Computed values

Compound  Space group  Method  Longitudinal speed of sound in a polycrystal [km/s]  Transverse speed of sound in a polycrystal [km/s]  Elastic Debye temperature [K]
V12W2SiGe  Fm-3  PET-OMat-S (machine-learned potential)  5.956  2.926  407.9
FeGeRuZr  F-43m  MACE-MPA-0 (machine-learned potential)  5.778  2.968  403.4